Calculated properties

We ran hybrid DFT (HSE06) on Ti2Pt2InBi in I-42d and found that its highest zone-centre vibration of the computed cell is 256.0 cm⁻¹.